{"compound": "rutile GeO2 (P42/mnm) with Nb/(Nb+Ge) = 2.08% (7.5×10²⁰ cm⁻³)", "system": "periodic charge-neutral doping, pristine r2SCAN lattice constants, SOC not included", "method": "r2SCAN", "remark": "not checked against measurements", "calculated band centre of the majority-spin Nb d impurity band in the band gap above the VBM [eV]": 2.38, "calculated minimum energy of the spin-majority Nb d level in the band gap, measured from the valence band maximum [eV]": 2.38, "calculated top of the majority-spin Nb d impurity band in the band gap, measured from the valence band maximum [eV]": 2.39, "occupation of the in-gap Nb d level in the majority-spin channel [%]": 99, "localization on Nb of the majority-spin Nb d level in the gap [%]": 79}